Computed values

- CaCo2As2 (I4/mmm), (101) surface, 7.5 Å film: SevenNet-l3i5 (machine-learned potential) surface energy σ 0.75 J m-2
- hcp Cu(10-11) (P6_3/mmc), 9.8 Å thick layer: PBEsol+D3(BJ) electron work function 4.70 eV; vs experiment: Cu (Fm-3m): work function = 4.6 eV (approximate value)